Computed values

With r²SCAN+rVV10//rev-vdW-DF2, we obtain for flake-C10 adsorbed on Mo(110) (flake-C10: two fused rings of six bare carbon atoms) (remark: the same calculation in rev-vdW-DF2 missed its lab check) a formation energy w.r.t. CH4(g) + H2(g) of 14.13 eV.
Calculations on CN adsorbed on Rh(211) with rev-vdW-DF2 (remark: this method missed its lab check) yield an E_form (ref. CH4(g), NH3(g), H2(g)) of 1.18 eV.
Calculations on a water molecule taken up intact or as two OH groups by a loosely packed amorphous InGaZnO4 network of density 5.24 g/cm³ (at a site beside a void where it rests at charge 0 as two hydroxyls, with O bonded to Zn at 2.04 Å, In at 2.15 Å, In at 2.61 Å, and O bonded to Zn at 1.90 Å, Zn at 2.00 Å, Fermi level at the conduction band minimum, against water vapour) with HSE06 hybrid DFT (remark: a learned potential made the glass; not checked against measurements, and a related check on crystals missed; without dispersion; one site in one model) yield an E_form, charge state 0 of -1.24 eV.
Calculations on the cyclo[C(CH2CH3)(O)CCHCHCH] surface species on ruthenium (10-15) with rev-vdW-DF2 (remark: this method missed its lab check) yield an E_form (ref. CH4(g), H2O(g), H2(g)) of 5.44 eV.